1. ZrSi2 [Cmcm]: SCAN+rVV10 near-Fermi-level density of states (DOS, window half-width ≈ 0.2 eV) 0.206 states/eV per atom
2. Pb<sub>4</sub>Sn<sub>3</sub>Te<sub>7</sub> [P-1], point defect O<sub>i</sub><sup>×</sup>, relative to the pure elements, supercell of 28 atoms: GGA-PBEsol ΔE<sub>f</sub> -0.36 eV
3. BaAg<sub>2</sub>Al [R-3m]: optB88-vdW (remark: doubtful: it includes the strain energy of another functional's geometry) E<sub>form</sub> -0.28 eV atom⁻¹
4. YSn3, (111) film, about 11 Å thick, with Pd for the outermost Sn: GGA-PBEsol work function φ 3.17 eV
5. Li2ReBr6 [P-31m]: HISS (remark: not the ground state; doubtful) electron effective mass 2.41 m_0
6. In<sub>4</sub>AsSb<sub>3</sub> [P-1]: HSE06 near-Fermi-level density of states (DOS, window half-width ≈ 0.4 eV) 0.469 states/eV per atom
7. W<sub>2</sub>Mo(101) [I4/mmm], 11.9 Å thick film: HSE06 work function φ 4.05 eV
8. MoCr [Cmmm]: optB86b-vdW near-Fermi-level density of states (DOS, window half-width ≈ 0.2 eV) 0.779 states/eV per atom, ⟨v<sub>F</sub>⟩ 5.574 10⁵ m/s
9. PrAgPb(10-10) [P6<sub>3</sub>mc], 8.4 Å thick film: GGA-PBEsol (remark: not the ground state) work function φ 4.40 eV
10. MgCd<sub>5</sub>STe<sub>5</sub> [P3m1], point defect S<sub>Te</sub><sup>×</sup> (site 3 of 5), relative to the pure elements, supercell of 36 atoms: r²SCAN+D3(BJ)-ATM ΔE<sub>f</sub> -0.53 eV
11. Y6PSb5 [C2/m]: TM near-Fermi-level density of states (DOS, window half-width ≈ 0.4 eV) 0.165 states/eV per atom
12. NbVO<sub>5</sub> [P4/nmm]: r²SCAN (remark: doubtful) electron effective mass 0.98 m_0
13. LaRhGe, (11-20) slab, thickness ≈ 8 Å, indices referred to the ordered cell: r²SCAN near-Fermi-level density of states (DOS, window half-width ≈ 0.2 eV) 0.683 states/eV per atom
14. RuPS(001) [P2<sub>1</sub>/c], 10.8 Å thick film: r²SCAN EA 4.91 eV
15. K<sub>2</sub>BaCd<sub>2</sub>Te<sub>4</sub> [C2/m]: r²SCAN (remark: doubtful: it includes the strain energy of another functional's geometry) E<sub>form</sub> -1.15 eV atom⁻¹
16. SrPd2P4 [I4/mmm], (100) surface, 6.9 Å film: mBEEF (remark: doubtful) work function φ 4.43 eV
17. AcCN<sub>2</sub>F [P2<sub>1</sub>/m], point defect C<sub>i</sub><sup>×</sup>, supercell of 40 atoms: GGA-PBEsol total spin moment per cell 2 Bohr magnetons, largest single-site spin moment (m<sub>max</sub>) 0.273 Bohr magnetons
18. Cd<sub>2</sub>HgS<sub>2</sub>Te [I-4m2]: LDA calculated E<sub>gap</sub> (HOMO-LUMO) 0.000 eV
19. CdSnHg<sub>2</sub>Se<sub>4</sub>(010) [Pmn2<sub>1</sub>], 15.0 Å thick film: GGA-PBEsol calculated electronic band gap 0.77 eV
20. Na<sub>2</sub>LaO<sub>6</sub>I [R-3], point defect Cl<sub>O</sub>, 1 out of 18: GGA-PBEsol total spin moment per cell 1 Bohr magnetons, largest single-site spin moment (m<sub>max</sub>) 0.154 Bohr magnetons
21. Pb4SeTe2S [Cmmm]: SevenNet-0 (machine-learned potential) E<sub>form</sub> -0.46 eV atom⁻¹
22. CaYRh<sub>2</sub> [P4/mmm]: HSE06 near-Fermi-level density of states (DOS, window half-width ≈ 0.2 eV) 0.328 states/eV per atom, ⟨v<sub>F</sub>⟩ 7.529 10⁵ m/s
23. Ti2As [Pnma]: r²SCAN-L near-Fermi-level density of states (DOS, window half-width ≈ 0.4 eV) 0.836 states/eV per atom
24. Sc<sub>3</sub>Si<sub>5</sub> [P31m], point defect V<sub>Si</sub><sup>×</sup> (3-fold site), supercell of 24 atoms: rMS-RPBEl near-Fermi-level density of states (DOS, window half-width ≈ 0.4 eV) 0.376 states/eV per atom